rVV10 predicts that PtGeSe$_2$Te$_2$ (space group P-1, no. 2) (remark: doubtful: the cell and its end members may not have kept one structure) has an energy of mixing from PtSeTe and GeSeTe in the P21/m structure of 18.34 meV/atom.